DFT results

compound, space group, system, method, remark, result
amorphous In-Ga-Zn oxide (In:Ga:Zn = 1:3:6), -, "Zn atom (bonded to 4 O; 3.67 Å from the defect) at interstitial H (charge -1; as a hydroxyl; nearest metals Zn at 2.4 Å, Ga at 2.4 Å, Zn at 2.6 Å, Ga at 2.9 Å and Zn at 3.2 Å)", r²SCAN, "such values missed their lab check; a learned potential made the glass; it may ionize in a larger cell; metals trap two of the electrons, and in HSE06 such forms are almost never as stable as charge +1", quadrupole coupling C_Q of ⁶⁷Zn 34.4 MHz; field-gradient asymmetry η 0.61
the reactant complex of the gas-phase ligand exchange Ta(CH3)3Cl2 + BH3 → TaH(CH3)2Cl2 + BH2CH3, -, singlet, ωB97X-D3(BJ), -, B-C distance (bond that the reaction forms) 3.15 Å; B-C Mayer bond order (bond that the reaction forms) 0.00
bare ruthenium(0001), -, "reaction Hf(NEtMe)4 → Hf(NEtMe)3* + NEtMe* (Hf(NEtMe)4 = tetrakis(ethylmethylamido)hafnium) at a full inhibitor layer of butylphosphonic acid (bound by BuPO3H2 → PC4H10O3* + ½ H2; 5.7 per nm²), 1.57 nm² surface unit cell, gas-phase pressure of 10 Pa", transition-state theory on rev-vdW-DF2//r2SCAN+rVV10, "not checked against measurements; a surface atom is drawn up, over an unknown barrier; from a constrained structure, not a true saddle; the final products' energy is unknown; the reference layer relaxed to a lower form; the top may be a constrained point on the way into the layer; with estimated vibrations", "log10 of the net rate per site in s⁻¹, ignoring competing reactions (150 °C) -82.5; log10 of the net rate per site in s⁻¹, ignoring competing reactions (250 °C) -68.1; log10 of the net rate per site in s⁻¹, ignoring competing reactions (350 °C) -58.2"
anatase TiO2 supercell of 8 formula units with 1 Bi and 1 Ta substituting for Ti, -, "lowest-energy configuration found, relaxed to zero stress, space group P1, parent anatase axes with a ≤ b, single domain at 0 K and constant strain", GGA-PBEsol, "the same calculation in r2SCAN+rVV10 missed its lab check; the cell is polar, so this may be a frozen ferroelectric's response", "permittivity between fields of ±1 MV/cm (along a) 54.3; polarization induced by 1 MV/cm (along a, in the stiffer sense) 4.65 μC/cm²; energy density stored at 1 MV/cm (along a, in the stiffer sense) 2.29 J/cm³; polarization induced by 1 MV/cm (along a, in the softer sense) 4.80 μC/cm²; energy density stored at 1 MV/cm (along a, in the softer sense) 2.36 J/cm³"
reaction Ti(CH3CH(CH3)O)3(NH3)* → Ti(CH3CH(CH3)O)3* + NH3* on N/Ti-terminated TiN(100), -, -, harmonic transition-state theory on r2SCAN+rVV10//rev-vdW-DF2, the same calculation in rev-vdW-DF2 missed its lab check on barriers; the saddle is mainly another motion than the bond's breaking, "log10 of the forward rate constant in s⁻¹ (200 °C) 10.0; log10 of the forward rate constant in s⁻¹ (300 °C) 10.6; log10 of the forward rate constant in s⁻¹ (400 °C) 10.9; log10 of the backward rate constant in s⁻¹ (300 °C, per site at unit coverages) 10.6"
an O vacancy with added N near the interface of amorphous Al2O3 on amorphous InGaZnO4, -, 2.5 Å into the amorphous InGaZnO4 from interface 2, TASK, one site in one model; a metastable level in HSE06; includes a wider rearrangement of the stack; the same calculation in HSE06 missed its lab check, transition level above valence band of amorphous InGaZnO4 (+2/+1) 1.33 eV; transition level above valence band of amorphous InGaZnO4 (+1/0) 1.13 eV
gaseous BH3, -, 10 Pa in 100 Pa of N2, unimolecular rate theory on ωB97M(2)//PBE0-D3(BJ), "the same calculation in ωB97M-V missed its lab check on main-group rates; the vapour is mostly oligomers, which may decompose faster; faster routes may be missing", log10 of the total one-step unimolecular decomposition rate by way of monomers in s⁻¹ (100 °C) -46.1; log10 of the total one-step unimolecular decomposition rate by way of monomers in s⁻¹ (200 °C) -32.9; log10 of the total one-step unimolecular decomposition rate by way of monomers in s⁻¹ (300 °C) -24.3; log10 of the total one-step unimolecular decomposition rate by way of monomers in s⁻¹ (400 °C) -18.2
gas-phase dissociative ionization e⁻ + MoCp2(OH)2 → MoCp(OH)2⁺ + Cp + 2 e⁻, -, -, B2GP-PLYP-D3(BJ)//ωB97X-D3(BJ), not checked against measurements; a ground state's spin is unsure, thermochemical threshold energy at 0 K 8.92 eV
gaseous HfCp2(OH)2, -, name: bis(cyclopentadienyl)dihydroxohafnium, r2SCAN-D4//ωB97X-D3(BJ), not checked against measurements, vertical ionization energy 7.92 eV; adiabatic ionization energy 7.46 eV
tetragonal (P42/nmc) HfO2 co-doped with 12.5 at.% Y and 12.5 at.% Ta (cation basis), -, "cell and ions relaxed to zero stress, single Hf24Y4Ta4O64 SQS cell", r2SCAN+rVV10, "not checked against measurements; the tetragonal cell is distorted, and is tetragonal only on average", mean optical permittivity 4.76
Be1 Ta2, I4/mcm, -, LAK, not checked against measurements, Fermi surface area summed over both spins 23.4 Å⁻²; mean Fermi velocity 4.53 ×10⁵ m/s; density of states at the Fermi level 0.526 states/(eV atom)
clean α-Al2O3(0001) surface, -, "reaction Hf(NEtMe)4 → Hf(NEtMe)3* + NEtMe* (dissociative adsorption), lateral cell area of 1.37 nm²", HSE06-D3(BJ)//r2SCAN+rVV10, r2SCAN+rVV10 missed its lab check on barriers; the saddle may be that of another motion, activation barrier (from the adsorbed state) 0.61 eV; transition-state energy (relative to the separated reactants) -6.02 eV; reverse barrier 0.07 eV
the gas-phase dissociation CuH(acac)⁻ → Cu(acac)⁻ + H, -, acac: acetylacetonato, ωB97M-V//ωB97X-D3(BJ), not checked against measurements; the double hybrid and the other functionals disagree, dissociation energy at 0 K 3.52 eV
gaseous RhCp(CO)(SMe2)⁺, -, "doublet, cation of: carbonyl(cyclopentadienyl)(dimethyl sulfide)rhodium", ωB97X-D3(BJ), -, Hirshfeld spin population on the carbonyl ligand 0.05; Hirshfeld spin population on the dimethyl sulfide ligand 0.06
SiCl2CH2CHCH2(ads) → SiClCH2CHCH2(ads) + Cl(ads) on Si-terminated IrSi(011) (axes b < a < c), -, -, r2SCAN+rVV10//rev-vdW-DF2, the same calculation in rev-vdW-DF2 missed its lab check; no saddle was found on the path; the top lies below the separated reactants or products, energy of the proposed path's top above the adsorbed reactant -0.08 eV
Pca2₁ HfO2 with 6.25% La on cation sites and 3.12% F on anion sites, -, "zero pressure, single Hf30La2O62F2 SQS realization, lowest switching path found with all atoms free to move independently, 32 f.u.", r2SCAN+rVV10, not checked against measurements, switching barrier 52.6 meV per formula unit
fluorinated silicate glass (SiOF) containing 7 at.% F (Si36F8O68 cell), -, "reaction Si-F + NH3 → Si-NH2 + HF of one molecule with one Si-F bond, one representative site, reacting bond 1.58 Å, attacked Si coordinated by F (1.58 Å) and 3 O (1.60, 1.61, 1.61 Å), leaving F by 1 Si", PBE0-D3(BJ) on r2SCAN+rVV10 geometries, "barely checked against measurements; the glass is a bond-switching model; probably about 0.2 eV too low, to judge by coupled cluster on molecules", transition-state energy (relative to the free gas and the empty glass) 0.90 eV; activation barrier (from the molecule's lowest state beside the bond) 1.23 eV
gaseous MoH2Cl3⁺, -, "triplet, rearranged, cation of: trichlorodihydridomolybdenum", PBE0-D3(BJ)//ωB97X-D3(BJ), "the singlet is spin-contaminated, so the true gap is probably about twice this", electronic energy of the singlet relative to the triplet 0.30 eV
amorphous HfO2 with 6.7 OH per nm², -, "tetrakis(dimethylamido)hafnium adsorbed on a full inhibitor layer of iodoethane (bound by EtI → C2H5* + I*; 1.7 per nm²), less one molecule per cell,, 1.19 nm² cell, gas at 10 Pa", transition-state theory on ωB97M-V//r2SCAN+rVV10, not checked against measurements; one patch of a glass that a learned potential made; with estimated vibrations, "log10 of the equilibrium fractional coverage by the intact molecule, ignoring reactions (250 °C) -2.7"
RP-phase Sr2TiO4 with 2 Ba_Sr per 4 f.u., -, "lowest arrangement found, stress-free, space group Pmma", LDA, not checked against measurements, calculated band gap 1.92 eV
the gas-phase reaction GaH2(NHtBu) → GaH2(NH2) + Me2C=CH2, -, -, transition-state theory on PBE0-D3(BJ), not checked against measurements, log10 of the high-pressure rate constant in s⁻¹ (200 °C) -19.0; log10 of the high-pressure rate constant in s⁻¹ (300 °C) -13.3; log10 of the high-pressure rate constant in s⁻¹ (400 °C) -9.3
S-site N in free-standing 1T-ZrS2 single layer, -, -, dielectric-dependent range-separated hybrid r2SCAN, such values missed their lab check, transition level above valence band (+1/-1) 0.66 eV; transition level below conduction band (+1/-1) 2.19 eV; transition level relative to the vacuum level (+1/-1) -6.84 eV
diffusion of the Sc self-interstitial along the Σ5 (210)[001] symmetric tilt grain boundary in L12 Al3Sc, -, -, r²SCAN, "not checked against measurements; the defect's lowest form includes an antisite, and might come apart", segregation energy from the same defect in bulk Al3Sc (negative if bound) -3.60 eV
Pt in place of one Mo atom 2.1 Å below the Mo(110) surface, -, -, BEEF-vdW on rescaled rev-vdW-DF2 geometries, the same calculation in rev-vdW-DF2 missed its lab check on pure metals, "substitution energy (Pt taken from solid Pt, Mo returned to solid Mo) 0.43 eV; segregation energy (from the like site 4.4 Å deep, negative if this site is favored) 0.03 eV"